Calculated properties

formula & space group & theory & enthalpy of formation [eV atom⁻¹] \\
\hline
VRe2B & Cmcm & r2SCAN & -0.41 \\
Sc3Co2ZnC3 & Cccm & r2SCAN & -0.32 \\
KFeNiAs2 & No. 51 & r2SCAN & -0.42 \\
ThAgIn & P63mc & PBE & -0.23 \\